Ti3BeB5 [R32, rhombohedral], spin-orbit: if heavy
functional: DFT (r2SCAN)
lowest principal value of ρ_e-ph at 300 K from r2SCAN with any correction for spin-orbit interaction: 6.50 micro-ohm cm
ratio of worst-direction to best-direction resistivity in r2SCAN, after any SOC correction: 1.14
phonon-limited resistivity at 77 K from the Ziman formula (r2SCAN, including any spin-orbit correction): 0.20 micro-ohm cm
phonon-limited (1/ρ)(dρ/dT) at T = 300 K: 0.536 % per K
Drude momentum relaxation time of electrons at 300 K in r2SCAN, with any spin-orbit coupling correction included: 27.7 fs
unscreened plasma frequency (r2SCAN, spin-orbit corrected where applicable): 5.11 eV

ScNb2O2N3 [Cmcm, orthorhombic]
functional: DFT (r2SCAN)
magnetic moment per atom: 0.00 μB/atom

ordered Cs0.5Rb0.5Al3GeSb2 [C2/c, monoclinic]
functional: hybrid DFT (HSE06)
heat of formation: -0.20 eV per atom

β-CrPO4 [Cmcm], temperature: 300, grain: 20
functional: Boltzmann equation in r²SCAN+U
remark: without scattering by spins
directionally averaged κ_L at 300 K (BTE, r2SCAN+U): 33.42 W/m-K
r2SCAN+U BTE phonon thermal conductivity κ_ph in the direction of poorest heat conduction at 300 K: 29.50 W/m-K
κ_lat anisotropy ratio (max/min) at 300 K from BTE calculations using r2SCAN with a Hubbard U correction: 1.38
κ_l,avg at T = 300 K and grain size d = 20 nm from r²SCAN+U: 9.2 W/m-K

MgBr2 [P-3m1, trigonal], temperature: 300
functional: r²SCAN+rVV10
vdW-corrected r2SCAN phonon thermal conductivity κ_ph in the direction of best heat conduction at 300 K: 6.2 W/m-K
isotropic average of the lattice thermal conductivity tensor at 300 K without isotopic disorder (phonon Boltzmann equation, r2SCAN meta-GGA): 4.49 W/m-K
four-phonon contribution to the total scattering rate of heat-carrying phonons at 300 K (BTE, r2SCAN): 9.0 %
MFP below which phonons contribute 50% of κ_lat at 300 K (r²SCAN, BTE): 17.2 nm
a-axis lattice thermal conductivity at 300 K (r2SCAN, phonon BTE): 6.20 W/m-K
κ_ph(300 K) parallel to b from the Peierls–Boltzmann equation at the r²SCAN level: 6.20 W/m-K

GeS [Cmcm, orthorhombic]
functional: rev-vdW-DF2
magnetic moment per atom: 0.00 μB/atom

Sc3SeS3 [Cm, monoclinic], wavelength: 1000, thickness: 10
functional: DFT (r2SCAN)
minimum plasma frequency over polarization directions: 0.89 eV
second-largest principal plasma energy ħω_p as a fraction of the largest: 0.76
R(1000 nm): 27 %
quasi-static Q_LSPR (−ε_1/ε_2) at 1000 nm: 0.00
perceptual lightness L*: 52
colour coordinate a*: -2

Sr6PbFe4O10Cl6 [P4/mmm, tetragonal], carriers: holes
functional: HSE06 with spin-orbit coupling where it matters, at 300 K
remark: without spin-orbit coupling
m*_DOS,h (HSE06): 0.59 m_e